{"formula": "gaseous OsS2", "case": "name: osmium disulfide", "xc": "binary-encounter-Bethe (BEB) theory on G0W0 levels//ωB97X-D3(BJ)", "remark": "not checked against measurements", "electron-impact ionisation rate coefficient for Maxwellian electrons at kT = 2 eV [m³/s]": 6.9e-16, "electron-impact ionisation rate coefficient for Maxwellian electrons at kT = 3 eV [m³/s]": 4.8e-15, "electron-impact ionisation rate coefficient for Maxwellian electrons at kT = 5 eV [m³/s]": 2.7e-14, "electron-impact ionisation rate coefficient for Maxwellian electrons at kT = 10 eV [m³/s]": 1.2e-13}
{"formula": "gaseous GeH2Et2", "case": "name: diethylgermane", "xc": "binary-encounter-Bethe (BEB) theory on G0W0 levels//ωB97X-D3(BJ)", "remark": "not checked against measurements", "electron-impact ionisation rate coefficient for Maxwellian electrons at kT = 2 eV [m³/s]": 3.4e-16, "electron-impact ionisation rate coefficient for Maxwellian electrons at kT = 3 eV [m³/s]": 3.1e-15, "electron-impact ionisation rate coefficient for Maxwellian electrons at kT = 5 eV [m³/s]": 2.2e-14, "electron-impact ionisation rate coefficient for Maxwellian electrons at kT = 10 eV [m³/s]": 1.2e-13}
{"formula": "gaseous AlF3(NCMe)", "case": "name: (acetonitrile)trifluoroaluminium", "xc": "binary-encounter-Bethe (BEB) theory on G0W0 levels//ωB97X-D3(BJ)", "remark": "not checked against measurements", "electron-impact ionisation rate coefficient for Maxwellian electrons at kT = 2 eV [m³/s]": 4.6e-17, "electron-impact ionisation rate coefficient for Maxwellian electrons at kT = 3 eV [m³/s]": 7.1e-16, "electron-impact ionisation rate coefficient for Maxwellian electrons at kT = 5 eV [m³/s]": 7.5e-15, "electron-impact ionisation rate coefficient for Maxwellian electrons at kT = 10 eV [m³/s]": 5.5e-14}
{"formula": "gaseous MgH(NH2)", "case": "name: amidohydridomagnesium", "xc": "binary-encounter-Bethe (BEB) theory on G0W0 levels//ωB97X-D3(BJ)", "remark": "not checked against measurements", "electron-impact ionisation rate coefficient for Maxwellian electrons at kT = 2 eV [m³/s]": 3.7e-16, "electron-impact ionisation rate coefficient for Maxwellian electrons at kT = 3 eV [m³/s]": 2.5e-15, "electron-impact ionisation rate coefficient for Maxwellian electrons at kT = 5 eV [m³/s]": 1.3e-14, "electron-impact ionisation rate coefficient for Maxwellian electrons at kT = 10 eV [m³/s]": 5.7e-14}